Relaxed structures from a DFT study of WOCl4 adsorbed on Si-terminated tetragonal WSi2(112) precovered with 7.2 H per nm²

They can include metastable forms and reference structures, such as a clean host or a free molecule. Learned potentials proposed many of the starting structures, and made any amorphous part.

A slab (Cl4H9OSi60W25, net moment 1 μB), relaxed in rev-vdW-DF2 with the first 48 atoms held:
99
Lattice="12.8777 0 0 -3.2607 9.6582 0 0 0 27.5" pbc="T T F"
Si 3.079 3.092 6
Si 9.518 3.092 6
Si -0.154 6.311 6
Si 6.285 6.311 6
Si 3.051 9.531 6
Si 9.49 9.531 6
Si 5.51 2.3 6.67
Si 11.949 2.3 6.67
Si 2.276 5.519 6.67
Si 8.715 5.519 6.67
Si -0.957 8.739 6.67
Si 5.482 8.739 6.67
W 1.479 1.485 7.322
W 7.918 1.485 7.322
W 4.685 4.705 7.322
W 11.124 4.705 7.322
W 1.451 7.924 7.322
W 7.89 7.924 7.322
Si 3.887 0.671 7.973
Si 10.326 0.671 7.973
Si 0.654 3.89 7.973
Si 7.093 3.89 7.973
Si 3.86 7.109 7.973
Si 10.299 7.109 7.973
Si 3.085 3.098 8.643
Si 9.524 3.098 8.643
Si -0.148 6.317 8.643
Si 6.29 6.317 8.643
Si 3.057 9.537 8.643
Si 9.496 9.537 8.643
W 5.493 2.283 9.294
W 11.932 2.283 9.294
W 2.26 5.503 9.294
W 8.699 5.503 9.294
W -0.973 8.722 9.294
W 5.465 8.722 9.294
Si 1.462 1.468 9.946
Si 7.901 1.468 9.946
Si 4.668 4.688 9.946
Si 11.107 4.688 9.946
Si 1.435 7.907 9.946
Si 7.874 7.907 9.946
Si 3.893 0.676 10.616
Si 10.332 0.676 10.616
Si 0.66 3.896 10.616
Si 7.099 3.896 10.616
Si 3.866 7.115 10.616
Si 10.304 7.115 10.616
W 3.075 3.081 11.295
W 9.533 3.081 11.286
W -0.159 6.313 11.31
W 6.272 6.326 11.286
W 3.041 9.513 11.294
W 9.491 9.521 11.295
Si 8.705 5.523 11.843
Si 5.502 2.29 11.884
Si 11.941 2.29 11.893
Si 2.267 5.506 11.897
Si 5.467 8.734 11.893
Si -0.983 8.752 11.853
Si 4.688 4.673 12.749
Si 1.483 7.893 12.732
Si 1.481 1.455 12.785
Si 7.907 1.464 12.76
Si 11.12 4.66 12.79
Si 7.872 7.902 12.795
W 7.108 3.899 13.135
W 10.33 0.69 13.222
W 0.68 3.895 13.222
W 3.874 7.12 13.238
W 3.921 0.692 13.252
W 10.299 7.127 13.28
Si 3.115 3.032 13.886
Si 9.523 3.026 13.895
Si -0.134 6.198 13.92
Si 6.287 6.244 13.886
Si 3.083 9.492 13.885
Si 9.487 9.497 13.899
Si 8.836 5.331 14.347
Si -0.618 8.512 14.351
Si -0.712 2.148 14.515
Si 5.834 2.168 14.521
Si 2.561 5.308 14.518
Si 5.729 8.568 14.513
H 10.216 0.417 14.948
H 0.599 3.572 14.943
H 3.881 0.41 14.984
H 3.732 6.874 14.967
H 10.321 7.014 15.047
H 5.717 2.133 16.022
H 12.028 2.154 16.005
H 2.402 5.319 16.008
H 5.587 8.576 16.003
Cl -0.928 5.416 16.745
Cl 8.658 5.352 16.708
Cl -0.881 8.706 16.674
Cl 8.698 8.648 16.829
W 10.332 7.03 17.266
O 10.393 7.029 18.953

A slab (Cl4H9OSi60W25, net moment 0.9 μB), relaxed in rev-vdW-DF2 with the first 48 atoms held:
99
Lattice="12.8777 0 0 -3.2607 9.6582 0 0 0 27.5" pbc="T T F"
Si 3.079 3.092 6
Si 9.518 3.092 6
Si -0.154 6.311 6
Si 6.285 6.311 6
Si 3.051 9.531 6
Si 9.49 9.531 6
Si 5.51 2.3 6.67
Si 11.949 2.3 6.67
Si 2.276 5.519 6.67
Si 8.715 5.519 6.67
Si -0.957 8.739 6.67
Si 5.482 8.739 6.67
W 1.479 1.485 7.322
W 7.918 1.485 7.322
W 4.685 4.705 7.322
W 11.124 4.705 7.322
W 1.451 7.924 7.322
W 7.89 7.924 7.322
Si 3.887 0.671 7.973
Si 10.326 0.671 7.973
Si 0.654 3.89 7.973
Si 7.093 3.89 7.973
Si 3.86 7.109 7.973
Si 10.299 7.109 7.973
Si 3.085 3.098 8.643
Si 9.524 3.098 8.643
Si -0.148 6.317 8.643
Si 6.29 6.317 8.643
Si 3.057 9.537 8.643
Si 9.496 9.537 8.643
W 5.493 2.283 9.294
W 11.932 2.283 9.294
W 2.26 5.503 9.294
W 8.699 5.503 9.294
W -0.973 8.722 9.294
W 5.465 8.722 9.294
Si 1.462 1.468 9.946
Si 7.901 1.468 9.946
Si 4.668 4.688 9.946
Si 11.107 4.688 9.946
Si 1.435 7.907 9.946
Si 7.874 7.907 9.946
Si 3.893 0.676 10.616
Si 10.332 0.676 10.616
Si 0.66 3.896 10.616
Si 7.099 3.896 10.616
Si 3.866 7.115 10.616
Si 10.304 7.115 10.616
W 3.074 3.093 11.295
W 9.529 3.101 11.269
W -0.155 6.311 11.289
W 6.273 6.316 11.279
W 3.047 9.517 11.283
W 9.508 9.523 11.278
Si 5.501 2.291 11.894
Si 11.947 2.303 11.889
Si 2.259 5.524 11.868
Si 8.718 5.514 11.885
Si -0.968 8.741 11.901
Si 5.477 8.732 11.884
Si 1.465 1.449 12.807
Si 7.915 1.464 12.759
Si 4.702 4.665 12.756
Si 11.091 4.663 12.815
Si 1.458 7.903 12.787
Si 7.864 7.902 12.784
W 10.341 0.682 13.122
W 7.115 3.9 13.129
W 3.921 0.69 13.229
W 0.668 3.912 13.234
W 3.893 7.133 13.25
W 10.301 7.126 13.233
Si 3.093 2.997 13.925
Si 9.493 3.022 13.894
Si -0.149 6.268 13.873
Si 6.3 6.252 13.891
Si 3.085 9.505 13.88
Si 9.467 9.49 13.89
Si 2.584 5.318 14.412
Si 5.801 2.182 14.52
Si 12.093 2.166 14.499
Si 8.785 5.46 14.497
Si -0.699 8.56 14.52
Si 5.719 8.669 14.508
H 3.767 0.4 14.952
H 0.539 3.646 14.958
H 3.724 6.925 14.976
H 10.229 6.867 14.961
H 5.672 2.158 16.019
H 12.003 2.162 15.993
H 8.733 5.426 15.996
H -0.838 8.572 16.01
H 5.637 8.617 16.011
O 2.438 5.368 16.115
Cl 2.554 2.551 16.947
W 1.94 4.704 17.724
Cl -0.139 3.924 18.157
Cl 1.297 6.805 18.477
Cl 3.507 4.551 19.34

A slab (Cl4H9OSi60W25, net moment 0.9 μB), relaxed in rev-vdW-DF2 with the first 48 atoms held:
99
Lattice="12.8777 0 0 -3.2607 9.6582 0 0 0 27.5" pbc="T T F"
Si 3.079 3.092 6
Si 9.518 3.092 6
Si -0.154 6.311 6
Si 6.285 6.311 6
Si 3.051 9.531 6
Si 9.49 9.531 6
Si 5.51 2.3 6.67
Si 11.949 2.3 6.67
Si 2.276 5.519 6.67
Si 8.715 5.519 6.67
Si -0.957 8.739 6.67
Si 5.482 8.739 6.67
W 1.479 1.485 7.322
W 7.918 1.485 7.322
W 4.685 4.705 7.322
W 11.124 4.705 7.322
W 1.451 7.924 7.322
W 7.89 7.924 7.322
Si 3.887 0.671 7.973
Si 10.326 0.671 7.973
Si 0.654 3.89 7.973
Si 7.093 3.89 7.973
Si 3.86 7.109 7.973
Si 10.299 7.109 7.973
Si 3.085 3.098 8.643
Si 9.524 3.098 8.643
Si -0.148 6.317 8.643
Si 6.29 6.317 8.643
Si 3.057 9.537 8.643
Si 9.496 9.537 8.643
W 5.493 2.283 9.294
W 11.932 2.283 9.294
W 2.26 5.503 9.294
W 8.699 5.503 9.294
W -0.973 8.722 9.294
W 5.465 8.722 9.294
Si 1.462 1.468 9.946
Si 7.901 1.468 9.946
Si 4.668 4.688 9.946
Si 11.107 4.688 9.946
Si 1.435 7.907 9.946
Si 7.874 7.907 9.946
Si 3.893 0.676 10.616
Si 10.332 0.676 10.616
Si 0.66 3.896 10.616
Si 7.099 3.896 10.616
Si 3.866 7.115 10.616
Si 10.304 7.115 10.616
W 3.082 3.084 11.296
W 9.506 3.111 11.3
W -0.159 6.309 11.311
W 6.279 6.294 11.29
W 3.037 9.524 11.296
W 9.507 9.512 11.284
Si 8.688 5.532 11.849
Si 5.498 2.296 11.89
Si 11.951 2.285 11.889
Si 2.271 5.507 11.897
Si 5.474 8.726 11.895
Si -0.983 8.752 11.851
Si 7.92 1.455 12.742
Si 1.483 7.891 12.735
Si 1.462 1.438 12.805
Si 4.687 4.676 12.769
Si 11.141 4.672 12.752
Si 7.877 7.902 12.782
W 10.342 0.674 13.12
W 3.911 0.688 13.243
W 0.671 3.89 13.225
W 7.104 3.905 13.243
W 3.883 7.123 13.237
W 10.309 7.138 13.273
Si 3.097 3.032 13.882
Si 9.55 2.957 13.915
Si -0.122 6.203 13.927
Si 6.288 6.277 13.885
Si 3.097 9.465 13.884
Si 9.439 9.49 13.902
Si 8.986 5.261 14.341
Si -0.635 8.52 14.348
Si 5.801 2.086 14.517
Si 12.137 2.142 14.511
Si 2.559 5.318 14.517
Si 5.813 8.605 14.528
H 0.601 3.579 14.947
H 3.901 0.422 14.976
H 6.93 3.674 14.971
H 3.776 6.834 14.963
H 10.302 7.004 15.038
H 5.661 2.096 16.01
H 12.034 2.136 16.006
H 2.401 5.323 16.008
H 5.643 8.583 16.022
Cl -0.93 5.433 16.721
Cl 8.66 5.377 16.678
Cl -0.882 8.724 16.673
Cl 8.705 8.671 16.834
W 10.331 7.047 17.26
O 10.392 7.017 18.946

A slab (Cl4H9OSi60W25, net moment 0.9 μB), relaxed in rev-vdW-DF2 with the first 48 atoms held:
99
Lattice="12.8777 0 0 -3.2607 9.6582 0 0 0 27.5" pbc="T T F"
Si 3.079 3.092 6
Si 9.518 3.092 6
Si -0.154 6.311 6
Si 6.285 6.311 6
Si 3.051 9.531 6
Si 9.49 9.531 6
Si 5.51 2.3 6.67
Si 11.949 2.3 6.67
Si 2.276 5.519 6.67
Si 8.715 5.519 6.67
Si -0.957 8.739 6.67
Si 5.482 8.739 6.67
W 1.479 1.485 7.322
W 7.918 1.485 7.322
W 4.685 4.705 7.322
W 11.124 4.705 7.322
W 1.451 7.924 7.322
W 7.89 7.924 7.322
Si 3.887 0.671 7.973
Si 10.326 0.671 7.973
Si 0.654 3.89 7.973
Si 7.093 3.89 7.973
Si 3.86 7.109 7.973
Si 10.299 7.109 7.973
Si 3.085 3.098 8.643
Si 9.524 3.098 8.643
Si -0.148 6.317 8.643
Si 6.29 6.317 8.643
Si 3.057 9.537 8.643
Si 9.496 9.537 8.643
W 5.493 2.283 9.294
W 11.932 2.283 9.294
W 2.26 5.503 9.294
W 8.699 5.503 9.294
W -0.973 8.722 9.294
W 5.465 8.722 9.294
Si 1.462 1.468 9.946
Si 7.901 1.468 9.946
Si 4.668 4.688 9.946
Si 11.107 4.688 9.946
Si 1.435 7.907 9.946
Si 7.874 7.907 9.946
Si 3.893 0.676 10.616
Si 10.332 0.676 10.616
Si 0.66 3.896 10.616
Si 7.099 3.896 10.616
Si 3.866 7.115 10.616
Si 10.304 7.115 10.616
W 3.073 3.08 11.291
W 9.536 3.084 11.278
W -0.16 6.312 11.285
W 6.293 6.319 11.27
W 3.044 9.535 11.277
W 9.491 9.53 11.289
Si 5.503 2.288 11.889
Si 11.936 2.302 11.903
Si 2.262 5.52 11.866
Si 8.715 5.521 11.886
Si -0.968 8.738 11.903
Si 5.487 8.735 11.883
Si 4.689 4.672 12.747
Si 1.488 1.465 12.779
Si 7.893 1.463 12.786
Si 11.104 4.663 12.814
Si 1.459 7.899 12.759
Si 7.859 7.885 12.816
W 7.107 3.901 13.125
W 3.883 7.123 13.128
W 3.923 0.691 13.24
W 10.331 0.685 13.234
W 0.687 3.921 13.235
W 10.308 7.123 13.23
Si 3.101 3.027 13.92
Si 9.491 3.056 13.894
Si 6.26 6.246 13.892
Si -0.141 6.26 13.868
Si 3.066 9.476 13.89
Si 9.509 9.476 13.876
Si 2.6 5.394 14.421
Si -0.658 2.106 14.509
Si 5.738 2.229 14.51
Si 8.831 5.414 14.5
Si -0.665 8.534 14.527
Si 5.541 8.693 14.5
H 3.699 0.44 14.961
H 10.257 0.431 14.962
H 0.513 3.653 14.957
H 10.237 6.846 14.957
H 12.078 2.12 15.997
H 5.656 2.179 16.012
H 8.75 5.411 15.998
H -0.817 8.541 16.016
H 5.49 8.653 15.998
O 2.515 5.412 16.129
Cl 2.452 2.613 17.02
W 1.893 4.806 17.717
Cl -0.25 4.14 18.018
Cl 1.3 6.95 18.389
Cl 3.344 4.617 19.434

A slab (Cl4H9OSi60W25, net moment 0.3 μB), relaxed in rev-vdW-DF2 with the first 48 atoms held:
99
Lattice="12.8777 0 0 -3.2607 9.6582 0 0 0 27.5" pbc="T T F"
Si 3.079 3.092 6
Si 9.518 3.092 6
Si -0.154 6.311 6
Si 6.285 6.311 6
Si 3.051 9.531 6
Si 9.49 9.531 6
Si 5.51 2.3 6.67
Si 11.949 2.3 6.67
Si 2.276 5.519 6.67
Si 8.715 5.519 6.67
Si -0.957 8.739 6.67
Si 5.482 8.739 6.67
W 1.479 1.485 7.322
W 7.918 1.485 7.322
W 4.685 4.705 7.322
W 11.124 4.705 7.322
W 1.451 7.924 7.322
W 7.89 7.924 7.322
Si 3.887 0.671 7.973
Si 10.326 0.671 7.973
Si 0.654 3.89 7.973
Si 7.093 3.89 7.973
Si 3.86 7.109 7.973
Si 10.299 7.109 7.973
Si 3.085 3.098 8.643
Si 9.524 3.098 8.643
Si -0.148 6.317 8.643
Si 6.29 6.317 8.643
Si 3.057 9.537 8.643
Si 9.496 9.537 8.643
W 5.493 2.283 9.294
W 11.932 2.283 9.294
W 2.26 5.503 9.294
W 8.699 5.503 9.294
W -0.973 8.722 9.294
W 5.465 8.722 9.294
Si 1.462 1.468 9.946
Si 7.901 1.468 9.946
Si 4.668 4.688 9.946
Si 11.107 4.688 9.946
Si 1.435 7.907 9.946
Si 7.874 7.907 9.946
Si 3.893 0.676 10.616
Si 10.332 0.676 10.616
Si 0.66 3.896 10.616
Si 7.099 3.896 10.616
Si 3.866 7.115 10.616
Si 10.304 7.115 10.616
W 3.093 3.103 11.27
W 9.514 3.085 11.279
W -0.144 6.315 11.264
W 6.28 6.312 11.285
W 3.069 9.524 11.274
W 9.477 9.54 11.273
Si 5.511 2.302 11.892
Si 11.943 2.29 11.887
Si 2.276 5.519 11.891
Si 8.704 5.516 11.892
Si -0.954 8.735 11.88
Si 5.469 8.741 11.907
Si 1.457 1.465 12.788
Si 7.908 1.452 12.811
Si 4.666 4.677 12.805
Si 11.118 4.687 12.756
Si 1.415 7.901 12.806
Si 7.896 7.897 12.777
W 3.895 0.685 13.126
W 0.668 3.904 13.126
W 10.326 7.129 13.133
W 10.359 0.697 13.244
W 7.12 3.907 13.233
W 3.866 7.127 13.229
Si 3.058 3.043 13.89
Si 9.539 3.074 13.874
Si 6.303 6.249 13.897
Si -0.194 6.269 13.885
Si 3.021 9.5 13.881
Si 9.504 9.484 13.889
Si 5.636 2.193 14.511
Si -0.777 2.303 14.513
Si 8.984 5.427 14.512
Si 2.301 5.495 14.499
Si 5.745 8.543 14.523
Si -0.905 8.773 14.496
H 10.105 0.467 14.963
H 6.98 3.611 14.954
H 3.758 6.876 14.955
H 5.544 2.17 16.003
H 12.015 2.242 16.015
H 8.892 5.414 16.008
H 2.229 5.482 15.995
H 5.601 8.553 16.012
H -0.937 8.713 16.001
Cl 5.222 5.35 16.847
O 7.72 3.478 17.453
W 6.709 4.435 18.416
Cl 7.678 6.535 18.418
Cl 4.952 3.056 18.989
Cl 7.521 4.157 20.542

A slab (Cl4H9OSi60W25), relaxed in rev-vdW-DF2 with the first 48 atoms held:
99
Lattice="12.8777 0 0 -3.2607 9.6582 0 0 0 27.5" pbc="T T F"
Si 3.079 3.092 6
Si 9.518 3.092 6
Si -0.154 6.311 6
Si 6.285 6.311 6
Si 3.051 9.531 6
Si 9.49 9.531 6
Si 5.51 2.3 6.67
Si 11.949 2.3 6.67
Si 2.276 5.519 6.67
Si 8.715 5.519 6.67
Si -0.957 8.739 6.67
Si 5.482 8.739 6.67
W 1.479 1.485 7.322
W 7.918 1.485 7.322
W 4.685 4.705 7.322
W 11.124 4.705 7.322
W 1.451 7.924 7.322
W 7.89 7.924 7.322
Si 3.887 0.671 7.973
Si 10.326 0.671 7.973
Si 0.654 3.89 7.973
Si 7.093 3.89 7.973
Si 3.86 7.109 7.973
Si 10.299 7.109 7.973
Si 3.085 3.098 8.643
Si 9.524 3.098 8.643
Si -0.148 6.317 8.643
Si 6.29 6.317 8.643
Si 3.057 9.537 8.643
Si 9.496 9.537 8.643
W 5.493 2.283 9.294
W 11.932 2.283 9.294
W 2.26 5.503 9.294
W 8.699 5.503 9.294
W -0.973 8.722 9.294
W 5.465 8.722 9.294
Si 1.462 1.468 9.946
Si 7.901 1.468 9.946
Si 4.668 4.688 9.946
Si 11.107 4.688 9.946
Si 1.435 7.907 9.946
Si 7.874 7.907 9.946
Si 3.893 0.676 10.616
Si 10.332 0.676 10.616
Si 0.66 3.896 10.616
Si 7.099 3.896 10.616
Si 3.866 7.115 10.616
Si 10.304 7.115 10.616
W 3.068 3.079 11.295
W 9.508 3.101 11.279
W -0.144 6.311 11.325
W 6.295 6.293 11.267
W 3.042 9.545 11.276
W 9.495 9.523 11.266
Si 5.491 2.298 11.902
Si 11.941 2.269 11.86
Si 2.261 5.521 11.928
Si 8.695 5.523 11.894
Si -0.965 8.711 11.927
Si 5.484 8.744 11.889
Si 1.444 1.459 12.748
Si 11.079 4.653 12.726
Si 1.482 7.941 12.67
Si 7.874 7.894 12.734
Si 7.903 1.447 12.779
Si 4.676 4.682 12.754
W 3.904 7.133 13.148
W 3.896 0.687 13.225
W 10.35 0.718 13.18
W 7.099 3.911 13.223
W 10.326 7.109 13.228
W 0.656 3.897 13.262
Si 3.081 3.029 13.892
Si 9.498 3.054 13.869
Si -0.247 6.201 13.903
Si 6.281 6.251 13.885
Si 3.055 9.445 13.882
Si 9.296 9.38 14.162
Si 11.978 2.289 14.413
Si 5.718 8.575 14.428
Si 5.785 2.097 14.514
Si 2.685 5.326 14.532
Si 8.93 5.369 14.518
Si -1.208 9.062 14.496
H 0.67 7.127 14.711
H 3.832 0.302 14.931
H 6.926 3.638 14.948
H 0.555 3.773 15.004
H 10.176 6.871 14.956
O 8.669 8.947 15.763
H 5.613 2.111 15.999
H 2.53 5.335 16.03
H 8.809 5.35 16.009
H -1.161 8.91 15.989
W 7.031 9.415 16.421
Cl 11.719 2.177 16.543
Cl 8.478 1.22 16.647
Cl 6.318 7.261 17.058
Cl 7.452 9.643 18.693

A slab (H9Si60W24), relaxed in rev-vdW-DF2 with the first 48 atoms held:
93
Lattice="12.8777 0 0 -3.2607 9.6582 0 0 0 27.5" pbc="T T F"
Si 3.079 3.092 6
Si 9.518 3.092 6
Si -0.154 6.311 6
Si 6.285 6.311 6
Si 3.051 9.531 6
Si 9.49 9.531 6
Si 5.51 2.3 6.67
Si 11.949 2.3 6.67
Si 2.276 5.519 6.67
Si 8.715 5.519 6.67
Si -0.957 8.739 6.67
Si 5.482 8.739 6.67
W 1.479 1.485 7.322
W 7.918 1.485 7.322
W 4.685 4.705 7.322
W 11.124 4.705 7.322
W 1.451 7.924 7.322
W 7.89 7.924 7.322
Si 3.887 0.671 7.973
Si 10.326 0.671 7.973
Si 0.654 3.89 7.973
Si 7.093 3.89 7.973
Si 3.86 7.109 7.973
Si 10.299 7.109 7.973
Si 3.085 3.098 8.643
Si 9.524 3.098 8.643
Si -0.148 6.317 8.643
Si 6.29 6.317 8.643
Si 3.057 9.537 8.643
Si 9.496 9.537 8.643
W 5.493 2.283 9.294
W 11.932 2.283 9.294
W 2.26 5.503 9.294
W 8.699 5.503 9.294
W -0.973 8.722 9.294
W 5.465 8.722 9.294
Si 1.462 1.468 9.946
Si 7.901 1.468 9.946
Si 4.668 4.688 9.946
Si 11.107 4.688 9.946
Si 1.435 7.907 9.946
Si 7.874 7.907 9.946
Si 3.893 0.676 10.616
Si 10.332 0.676 10.616
Si 0.66 3.896 10.616
Si 7.099 3.896 10.616
Si 3.866 7.115 10.616
Si 10.304 7.115 10.616
W 3.071 3.081 11.303
W 9.501 3.094 11.289
W -0.147 6.315 11.341
W 6.296 6.291 11.287
W 3.034 9.546 11.277
W 9.494 9.524 11.289
Si 5.484 2.299 11.887
Si 11.945 2.279 11.873
Si 2.257 5.52 11.914
Si 8.707 5.499 11.885
Si -0.953 8.719 11.913
Si 5.472 8.736 11.874
Si 7.888 1.46 12.74
Si 4.673 4.681 12.733
Si 11.059 4.678 12.739
Si 1.474 7.938 12.664
Si 7.872 7.903 12.731
Si 1.455 1.484 12.765
W 3.905 0.688 13.226
W 10.324 0.678 13.181
W 7.092 3.902 13.241
W 3.9 7.137 13.169
W 10.316 7.12 13.235
W 0.676 3.918 13.275
Si 3.089 3.03 13.897
Si 9.431 3.111 13.909
Si -0.262 6.208 13.918
Si 6.257 6.298 13.867
Si 3.026 9.464 13.86
Si 9.405 9.531 13.873
Si 11.735 2.511 14.343
Si 5.507 8.768 14.385
Si 5.766 2.104 14.512
Si 2.657 5.324 14.52
Si 8.572 5.753 14.509
Si -1.209 9.066 14.504
H 0.619 7.113 14.784
H 3.777 0.317 14.936
H 6.759 3.8 14.958
H 0.676 3.856 15.028
H 10.172 6.957 14.973
H 5.675 2.067 16.009
H 2.535 5.35 16.022
H 8.553 5.629 16.003
H -1.197 8.938 16
